First-principles data

Formula  Symmetry  System  Method  Remark  Result
an O vacancy near the interface of amorphous HfO2 on amorphous InGa3Zn2O8  -  0.9 Å into the amorphous HfO2 from interface 2, at a site bonded to 2 Hf + 1 Zn  TASK  one site in one model; not converged with the cell's size; a lower structure may be missing; the same calculation in HSE06 missed its lab check  effective U for charge state +1 -0.74 eV
antiperovskite Sc3PbB  -  after r2SCAN structural relaxation  LAK + Boltzmann transport with a constant mean free path  not checked against measurements  three-axis-averaged transverse orbital Δρ/ρ(0) at Bℓ = 100 T nm (ℓ the mean free path) 8.3 %; three-axis-averaged transverse orbital Δρ/ρ(0) at Bℓ = 1000 T nm (ℓ the mean free path) 170 %; orbital LMR at B × MFP = 100 T nm (mean of three axes) 4.2 %; orbital LMR at B × MFP = 1000 T nm (mean of three axes) 43 %
elementary step SiFI3* + * → SiFI2* + I* on NiSi2(111) with Si termination  -  -  harmonic transition-state theory on RPBE//rev-vdW-DF2  the saddle is mainly another motion than the bond's breaking; the reactant is unbound in this method, so this means little  base-10 logarithm of the forward reaction rate constant in s⁻¹ at 200 °C 8.6; base-10 logarithm of the forward reaction rate constant in s⁻¹ at 300 °C 9.3; base-10 logarithm of the forward reaction rate constant in s⁻¹ at 400 °C 9.8
amorphous SiO2 film surface with an areal OH density of 4.1/nm²  -  reaction O-H* + GeCl4 → O-GeCl3* + HCl, 1.45 nm² periodic slab model  r²SCAN+rVV10  not checked against measurements; one patch of a glass that a learned potential made; the slab has a lower form  reaction energy from the separated reactants to the adsorbed products -0.23 eV; ΔE, separated reactants → separated products 0.15 eV; reaction energy for desorption of the gaseous product 0.38 eV
amorphous Al2O3  -  one N2 molecule, at one cell's lowest site, centred 2.32 Å from the nearest atom of the undisturbed glass, closest contact N to Al 2.14 Å  rev-vdW-DF2 on r²SCAN+rVV10 geometries  not checked against measurements; a learned potential made the glass; for the intact gas, which may also react with the glass  ΔE_sol (free gas → dissolved state, negative if exothermic) 0.91 eV
the reaction SiSiSi* → Si2* + Si* on Ru(0001)  -  -  r²SCAN+rVV10//rev-vdW-DF2  the same calculation in rev-vdW-DF2 missed its lab check; an adsorbate's atoms are at most weakly bonded to each other  transition-state energy relative to the adsorbed reactant 0.12 eV
diamond cubic silicon  Fd-3m, No. 227  Mo_i center, total spin moment of 1 μB in the +1 charge state and 0 μB in the 0 charge state  HSE06  -  ΔQ in the one-dimensional configuration coordinate diagram (+1/0) 1.02 amu^½ Å; largest atom displacement on changing charge state, +1/0 0.07 Å
PH3 adsorbed on Si-terminated IrSi(011) (axes b < a < c)  -  -  detailed balance with unit sticking on optB88-vdW//rev-vdW-DF2  the same calculation in rev-vdW-DF2 missed its lab check on binding energies  base-10 logarithm of the desorption rate constant in s⁻¹ at 200 °C 4.9; base-10 logarithm of the desorption rate constant in s⁻¹ at 300 °C 6.8; base-10 logarithm of the desorption rate constant in s⁻¹ at 400 °C 8.2
neutral Ne atom interacting with a neutral Tc atom in vacuum  -  lowest electronic state identified  scalar-relativistic r²SCAN  -  highest occupied orbital eigenvalue ε_H at 0.2 Å -4.52 eV; highest occupied orbital eigenvalue ε_H at 0.25 Å -3.78 eV; highest occupied orbital eigenvalue ε_H at 0.3 Å -3.66 eV; highest occupied orbital eigenvalue ε_H at 0.35 Å -3.89 eV; highest occupied orbital eigenvalue ε_H at 0.4 Å -4.19 eV; highest occupied orbital eigenvalue ε_H at 0.45 Å -4.49 eV
interstitial O2 molecule in a-InZnO with In:Zn = 2:1  -  at a site beside a void where it rests at charge 0 as a triplet O2 molecule, with O bonded to Zn at 2.20 Å, and O bonded to Zn at 2.22 Å, Fermi level at the conduction band minimum, against O2 gas  r²SCAN  a learned potential made the glass; not checked against measurements, and a related check on crystals missed; without dispersion; one site in one model  charged-state formation energy (q = 0) 0.81 eV; charged-state formation energy (q = -2) -0.12 eV
first transition state in the aqueous cleavage of the Si-O bond of Si(OH)3-OSO2OH (a cluster model of SiO2 in sulfuric acid) by acid hydrolysis with H3O⁺  -  3 further explicit waters, etchant at 1 mol/L, associative path; at this point: Si-O forms  B3LYP-D4/C-PCM  -  Si–O distance to the leaving group 1.704 Å; magnitude of the imaginary vibrational frequency 122 1/cm; silicon–oxygen separation along the forming bond 2.332 Å; entering group–reaction centre–leaving group angle 176 °
cassiterite (tin dioxide)  -  (Nb_Sn–V_Sn) defect complex, charge -3, atom: O with 2 Sn at 1.92 to 1.95 Å, 2.2 Å from the defect  r²SCAN  -  net Bader charge on O in the ground state -1.25 e; change in O Bader charge relative to the perfect crystal 0.04 e
dissociation of SnCl2(CO) into SnCl(CO) and Cl in the gas phase  -  -  CCSD(T)//ωB97X-D3(BJ)  not checked against measurements  bond dissociation energy at 0 K 3.92 eV
amorphous HfO2 film surface with an areal OH density of 6.7/nm²  -  reaction C5H13O3Si* + H* → C5H14O3Si at a full inhibitor layer of trimethoxy(propyl)silane (bound by Si(nPr)(OMe)3 + H* → SiC5H13O2* + CH4O; 2.5 per nm²), 1.19 nm² periodic slab model  r²SCAN+rVV10  one patch of a glass that a learned potential made  transition-state Bader charge of the reacting H atom 0.61 e
wurtzite aluminum nitride  P6_3mc, No. 186  (O_N–O_N) defect complex, net charge -2 e  r²SCAN  such values missed their lab check  initial-state shift in N 1s core-electron binding energy (ΔCEBE) from its perfect-crystal value, for a single atom 2.7 Å from the defect center -1.70 eV; initial-state shift in N 1s core-electron binding energy (ΔCEBE) from its perfect-crystal value, for a single atom 2.9 Å from the defect center -1.17 eV; N 1s binding energy shift from the defect-free crystal in the initial-state approximation, for one atom 3.3 Å from the defect centre (lower value of 2 site types at this distance) -0.88 eV; initial-state N 1s core-level binding energy shift relative to the pristine crystal for an atom 3.3 Å from the defect center (higher value of 2 inequivalent site types at that distance) -0.76 eV; initial-state shift in N 1s core-electron binding energy (ΔCEBE) from its perfect-crystal value, for a single atom 3.8 Å from the defect center -0.99 eV; initial-state shift in N 1s core-electron binding energy (ΔCEBE) from its perfect-crystal value, for a single atom 4.1 Å from the defect center -0.78 eV
the gas-phase dissociation Al(iPr)Cl → AlCl + iPr  -  -  r²SCAN-D4//ωB97X-D3(BJ)  not checked against measurements  bond dissociation energy at 0 K 1.14 eV
gaseous HfCl3(NMe2)  -  name: trichloro(dimethylamido)hafnium  ωB97X-D3(BJ)  -  Hirshfeld charge q(Hf) 0.66 e; minimum Hirshfeld charge on a single Cl atom -0.21 e; most positive stockholder (Hirshfeld) charge of any Cl atom -0.19 e; dimethylamido ligand charge (Hirshfeld) -0.04 e
atomic silicon overlayer on the molybdenum (111) surface  -  periodic surface cell of 1.2 square nanometres  rev-vdW-DF2  -  work function at a coverage of 17.5 per nm² 4.70 eV; mean atoms-in-molecules (Bader) net charge per adsorbate at 17.5 per square nanometre -0.12 e
F_O defect in a-In-Ga-Zn-O with a cation ratio of In:Ga:Zn = 2:1:3  -  O site originally coordinated by Ga (1.87 Å) and three Zn (1.97, 2.02 and 2.20 Å)  r²SCAN  a learned potential made the glass; not checked against measurements; one site in one model  reaction energy for filling the oxygen vacancy with ½F2 (charge state 0 → +1, Fermi level at the CBM, negative if favorable) -5.32 eV; reaction energy for filling the oxygen vacancy with ½F2 (charge state +2 → +1, Fermi level at the CBM, negative if favorable) -4.19 eV
Al adatom on Al-terminated D513 Cu2Al3(0001)  -  surface atoms displaced to the lowest-energy structure found in the as-cut cell  PBEsol  not checked against measurements; this form of the face wouldn't be stable in equilibrium  effective formation energy E_f,eff at T = 300 °C, referenced to the stoichiometric bulk -0.56 eV
EtOH adsorbed on bare θ-TaN(0001), ending in Ta  -  non-dissociative adsorption, θ = 1.12 nm⁻²  vdW-DF2  the surface is metastable, as it has a lower form; at best metastable, as a reacted form is lower in r2SCAN+rVV10  shortest bond from adsorbate O to surface Ta 2.26 Å
reaction Al(Me-amd)(CH3)2* → Al(Me-amd)(CH3)* + CH3* on Ni(111)  -  Me-amd: N,N'-dimethylacetamidinate  optB88-vdW//rev-vdW-DF2  this method puts whole depositions too far uphill  ΔE_r (each adsorbed species calculated separately) -0.32 eV
gas-phase reaction Al(SiH3)Cl2 → AlCl2 + SiH3  -  -  PBE0-D3(BJ)  not checked against measurements  enthalpy of bond dissociation at 298 K 284.7 kJ/mol; molar reaction entropy Δ_rS_m at 298 K and 1 bar 159 J/(mol K)
the gas-phase silylation Ni(acac)2 + Si2H6 → Ni(SiH3)(acac) + SiH3OC(CH3)(CHC(CH3)(O))  -  acac: acetylacetonate  transition-state theory with Eckart tunneling on PW6B95-D3(BJ)//ωB97X-D3(BJ)  not checked against measurements; a ground state's spin is unsure  log10 rate constant (cm3 molecule-1 s-1, 100 °C, high-P limit) -27.7; log10 rate constant (cm3 molecule-1 s-1, 200 °C, high-P limit) -25.2; log10 rate constant (cm3 molecule-1 s-1, 300 °C, high-P limit) -23.5; log10 rate constant (cm3 molecule-1 s-1, 400 °C, high-P limit) -22.3
aqueous cleavage of the Si-N bond of SiCl(OH)2-NHSiH3 (a cluster model of nitride with leftover Cl) by acid hydrolysis with H3O⁺  -  3 additional explicit water molecules, 1 M etchant, associative pathway, not the lowest path found  DLPNO-CCSD(T)/CBS//B3LYP-D4 plus ωB97M-V/SMD solvation  this method missed its lab check; ωB97M-V's Si-N barriers are far below those from measured etch rates  ΔG‡(25 °C, largest rise from reactants or any earlier minimum) 71.4 kJ/mol
the gas-phase dissociative ionization e⁻ + TiCl3(NEt2) → TiCl2(NEt2) + Cl⁺ + 2 e⁻  -  -  PBE0-D3(BJ)//ωB97X-D3(BJ)  not checked against measurements  thermodynamic threshold energy at 0 K 17.10 eV
CH2C(ads) → CHC(ads) + H(ads) on Al-terminated γ-TiAl(110)  -  -  harmonic transition-state theory on r²SCAN+rVV10//rev-vdW-DF2  the same calculation in rev-vdW-DF2 missed its lab check on barriers; the slab's lower magnetic state isn't used  base-10 logarithm of the forward reaction rate constant in s⁻¹ at 200 °C 7.7; base-10 logarithm of the forward reaction rate constant in s⁻¹ at 300 °C 8.5; base-10 logarithm of the forward reaction rate constant in s⁻¹ at 400 °C 9.0; 300 °C reverse rate constant per site at unit coverages, log10(k/s⁻¹) 3.2
dissociative electron attachment to gas-phase Si(SiCl3)Cl producing SiCl⁻ and SiCl3  -  -  B2GP-PLYP-D3(BJ)//ωB97X-D3(BJ)  not checked against measurements  thermodynamic threshold energy at 0 K 1.37 eV
amorphous InGaZnO4  -  O atom (bonded to 2 Ga and 2 Zn; 3.86 Å from the defect) at an O vacancy holding one H (charge +1; as H on metal; the missing O was bonded to 1 In, 2 Ga and 1 Zn; nearest metals Ga at 1.8 Å, Zn at 2.1 Å, In at 2.3 Å, Ga at 2.3 Å and Ga at 3.4 Å)  HSE06 on r²SCAN geometries  such values missed their lab check; a learned potential made the glass  ¹⁷O NMR quadrupolar coupling parameter C_Q -3.80 MHz
P diffusion in fcc Cu (bulk)  -  -  RPBE  the same calculation in r2SCAN missed its lab check  energy barrier for migration of the pair formed by P on a Cu site and a Cu vacancy 0.51 eV; migration barrier of the P interstitial or interstitialcy 0.55 eV
otherwise bare RuAl(110) slab with adsorbed InMe3  -  coverage 1.00 per nm², reacted: split into InCH3 (on Al and Ru) and 2 × CH3 (on Al and Ru), 2 In-C bonds opened  vdW-DF2  the same calculation in r2SCAN+rVV10 missed its lab check; other products may be lower  energy of reactive adsorption from the gas phase, negative for exothermic adsorption -1.71 eV
zinc blende SiGe  -  (Ga_Si–V_Si) defect complex, chemically ordered alloy, total spin moment of 1 μ_B in the 0 charge state and 0 μ_B in the -1 charge state  DD-r²SCAN  the same atoms are lower as another defect; the spin is unsure; may be a broken-symmetry spin state  ΔQ in the one-dimensional configuration coordinate diagram (0/-1) 2.28 amu^½ Å; largest atom displacement on changing charge state, 0/-1 0.20 Å